DFT results

DFT (r2SCAN) gives the (101) surface plane of tetragonal ordered AgGa0.5Al0.5S2 (space group I-4) (top layer S, then Ga, from the bulk band edges) an ionization potential (IP) of 6.31 eV.
r²SCAN+rVV10 with HSE06 band edges predicts that orthorhombic Ba2ZnSb2 (space group Ibam) has a p-type Fermi-level pinning energy relative to the valence band maximum of -0.42 eV and an n-type doping limit below the CBM of 0.05 eV.
hybrid DFT (HSE06) gives the (110) surface plane of tetragonal BeCN2 (space group I-42d) (top layer N, then BeC, from the bulk band edges) a conduction band minimum below the vacuum level of 1.83 eV.
hybrid DFT (HSE06) predicts that Al on Hf's site next to W on Hf's site in HfZrO4 (space group Pc) (an ordered alloy) (remark: some electrons of Al_Hf–W_Hf(-4) may be the host's own; Al_Hf–W_Hf(-4) may not be converged; some electrons of W_Hf(-3) may be the host's own) has a binding energy E_b (Al(Hf)′ + W(Hf)′′′ → (Al(Hf)–W(Hf))′′′′, energy released on pairing) of -0.18 eV.
r²SCAN with HSE06 band edges predicts that Ni on Ga's site in β-Ga2O3 (space group C2/m) (site 4i at 0.34 0 0.19) has a ZPL (h⁺ capture at q = -1) of 2.27 eV, a lattice relaxation energy for hole capture by the -1 charge state of 0.86 eV, a ⟨ħω⟩ (h⁺ capture, initial q = -1) of 64 meV, a lower-bound estimate of the Huang–Rhys parameter S for hole trapping in charge state -1 of 13.3, a ΔE_b (classical, nonradiative hole capture, q = -1) of 0.58 eV and an emission peak energy for radiative hole capture in charge state -1 of 1.41 eV.
DFT (r2SCAN) predicts that the (101) surface plane of tetragonal TbV4Fe8 (space group I4/mmm) (top layer V, then 4 Fe and, on the other side, top layer Fe, then TbV2Fe2) has an avg. surface energy γ_s of 2.40 J m⁻² and a mean direction-averaged surface stress (tensile positive) of 0.9 N/m.
hybrid DFT (HSE06) predicts that a pair made of a substitutional N atom and a substitutional Ga atom in diamond-cubic Ge has a binding energy E_b (p-type limit, E_F = E_v, energy released on pairing) of 0.87 eV, a binding energy E_b (E_F = E_v + E_g/2, energy released on pairing) of 0.80 eV, a binding energy E_b (n-type limit, E_F = E_c, energy released on pairing) of 0.26 eV and a binding energy E_b (neutral defects, energy released on pairing) of 1.18 eV.
hybrid DFT (HSE06) gives the (100) surface plane of tetragonal ordered CdTe0.2S0.8 (space group I-4m2) (top layer Cd5TeS4, then Cd5TeS4, from the bulk band edges) an ionization potential (IP) of 5.91 eV.
r²SCAN+rVV10 gives the (111) surface plane of tetragonal Ca3MgTe4 (space group P4/mmm) (top layer a half-occupied layer of MgTe, then CaTe) a direction-averaged surface stress (tensile positive) of 0.6 N/m.
r²SCAN+U predicts that a neutral O vacancy in alpha-VO(TeO3) (space group P21/c) (site 4e at 0.24 0.55 0.51, O-rich) has a net magnetic moment change Δμ of 2 Bohr magnetons.
hybrid DFT (HSE06) predicts that the (10-12) surface plane of hexagonal CuAuGa2O4 (space group P-6m2) (top layer a half-occupied layer of O, then CuO, from the bulk band edges) has a conduction band minimum below the vacuum level of 4.34 eV.
DFT (r2SCAN) predicts that the (100) surface plane of monoclinic MnOF2 (space group P21/c) (top layer O, then O, from the bulk band edges) has an ionization potential (IP) of 6.52 eV.